When the orthorhombic Ge1 Si5 (100) surface (Imm2, orthorhombic) (7.8-Å-thick slab passivated with hydrogen) is calculated with GGA-PBEsol, the electron affinity is 3.59 eV.